Calculated properties

Al4Cr3Te10 (space group R3m)
functional: r2SCAN+rVV10
cell volume per atom: 29.1 Å3/atom

Li3Al3Sb2Te2Br2 (space group P-4m2), Br vacancy
functional: a hydrogen-like model (on r2SCAN+rVV10's band mass)
remark: a hydrogen-like estimate
donor level below the CBM (DD-RSH-CAM): 0.09 eV
energy distance from the anion vacancy's deepest charge transition level to the closer band edge with the DD-RSH-CAM hybrid functional: 0.09 eV

Cs2La2Ti3O10 (space group I4/mmm), (001) surface
functional: r2SCAN+U+rVV10
specific surface energy: 0.20 J m⁻²

NaLi3TiO4 (space group I4_1/a)
functional: r2SCAN+rVV10
E_form: -2.54 eV/atom

LiBS2 (lithium metathioborate) (space group Pna2_1)
functional: HSE06 hybrid DFT
calculated direct gap Eg^dir: 4.52 eV

Bi15CuTi15MoO56 (space group C2)
functional: r2SCAN meta-GGA
cell volume per atom: 12.8 Å3/atom

ordered Mg1.5Hg0.5Pt3Ga (space group P4/mmm)
functional: r2SCAN meta-GGA
E_form: -0.73 eV/atom

CaZn11 (space group I4_1/amd)
functional: r2SCAN meta-GGA
magnetic moment: 0.00 μ_B/atom

CaMg2Mn2(CN2)5 (space group P-1)
functional: r2SCAN+rVV10
cell volume per atom: 11.6 Å3/atom

LaC9 (space group P-62m)
functional: r2SCAN+rVV10
weighted surface energy γ̄ (Wulff shape): 1.18 J m⁻²
relative area of the most exposed facet family in the Wulff construction: 60 %
flatness of the crystal's equilibrium form: 4.23
elongation of the equilibrium morphology: 1
Wadell sphericity of the Wulff polyhedron: 0.68
E_f of a 5 nm nanoparticle: 0.061 eV/atom

ordered K0.125Na0.875CO2 (space group P1)
functional: r2SCAN+rVV10
compression modulus: 40 GPa

MgCd2Se2S (space group Cmc2_1)
functional: r2SCAN+rVV10
compression modulus: 56 GPa